Computed values

Task: estimate the hybrid DFT (HSE06) result for monoclinic AgLaSe2 [#6].
Answer: calculated band gap 0.59 eV

Q: What does hybrid DFT (HSE06) give for monoclinic B10Cs2K2O17 [#15]?
A: The calculated band gap is 6.35 eV.

Task: estimate the hybrid DFT (HSE06) result for tetragonal GaLa5Te8 [#82].
Answer: calculated band gap 1.41 eV

Q: What does hybrid DFT (HSE06) give for triclinic Cs4O8P2Pd [#2]?
A: The calculated band gap is 3.96 eV.

Task: estimate the DFT (r2SCAN) result for tetragonal GaIn2MgSr [#119].
Answer: calculated band gap 0.00 eV

Task: estimate the hybrid DFT (HSE06) result for rhombohedral IrK2O12Ta3 [#166].
Answer: calculated band gap 0.00 eV

Q: What does GW (G0W0 from r2SCAN) give for orthorhombic GeMgSr [#62]?
A: The calculated band gap is 0.55 eV.

Q: What does hybrid DFT (HSE06) give for Ba3Al(BO3)3 [R-3]?
A: The calculated band gap is 6.34 eV.

Q: What does hybrid DFT (HSE06) give for orthorhombic NO3Ra2U [#71]?
A: The calculated band gap is 3.15 eV.

Task: estimate the hybrid DFT (HSE06) result for rhombohedral Br8CsGa2Rb [#148].
Answer: calculated band gap 4.93 eV

Task: estimate the hybrid DFT (HSE06) result for orthorhombic Ba2BiTe [#63].
Answer: calculated band gap 0.00 eV

Task: estimate the GW (G0W0 from r2SCAN) result for rhombohedral HoRbS2 [#166] (remark: 4f levels left out).
Answer: calculated band gap 4.05 eV

Task: estimate the hybrid DFT (HSE06) result for orthorhombic AgLiSe [#70].
Answer: calculated band gap 2.37 eV

Q: What does hybrid DFT (HSE06) give for orthorhombic Br5CaCuNa2 [#36]?
A: The calculated band gap is 3.64 eV.

Task: estimate the hybrid DFT (HSE06) result for monoclinic C6H14Bi2I8N2O4S2 [#4].
Answer: calculated band gap 3.15 eV

Task: estimate the hybrid DFT (HSE06) result for double perovskite Br6Cs2NaY.
Answer: calculated band gap 5.45 eV

Task: estimate the DFT (r2SCAN) result for orthorhombic Fe5RuTi6 [#71].
Answer: calculated band gap 0.00 eV

Q: What does hybrid DFT (HSE06) give for triclinic Cr3F8In2 [#2]?
A: The calculated band gap is 2.70 eV.

Q: What does DFT (r2SCAN) give for orthorhombic AlLaZn [#46]?
A: The calculated band gap is 0.00 eV.

Q: What does hybrid DFT (HSE06) give for Na2In2SnSe6 [C2/m]?
A: The calculated band gap is 1.56 eV.

Q: What does hybrid DFT (HSE06) give for trigonal Br3ClGd2H2 [#156]?
A: The calculated band gap is 4.77 eV.

Q: What does hybrid DFT (HSE06) give for triclinic O5PdTc [#1]?
A: The calculated band gap is 2.27 eV.

Q: What does r2SCAN+rVV10 give for rhombohedral HgMgTe2 [#160]?
A: The calculated band gap is 0.63 eV.

Q: What does DFT (r2SCAN) give for cubic MgPd7 [#225]?
A: The calculated band gap is 0.00 eV.